{"compound": "amorphous phase of InGaZnO4 (270 K/ps quench)", "system": "O atom (bonded to 3 In and 1 Ga at 1.89 to 2.35 Å), quenched, defect-free, sample ID 1", "method": "DFT (r2SCAN)", "remark": "such values missed their lab check; a learned potential made the glass", "C_Q(¹⁷O) [MHz]": 1.94, "EFG asymmetry parameter η": 0.54}